Computed values

Task: estimate the r²SCAN result for a Zn atom (neighbours O at 1.87, 1.87, 2.07 and 2.08 Å; H at 1.85 Å; nearest metal Zn at 2.81 Å; 1.85 Å from the defect) at interstitial H (charge 0; as H on metal; nearest metals Zn at 1.7 Å, Zn at 1.9 Å, In at 2.7 Å, Ga at 2.9 Å and Ga at 3.1 Å) in a-InGaZnO4 cooled at a rate of 270 × 10¹² K/s (remark: a learned potential made the glass; the structure isn't a minimum in HSE06; this form is never the stable one in HSE06).
Answer: s-orbital spin population in the atom's PAW sphere -0.011 electrons, α minus β p-electron population in the atom's PAW sphere -0.008 electrons and d contribution to the atomic spin moment inside the PAW sphere 0.097 electrons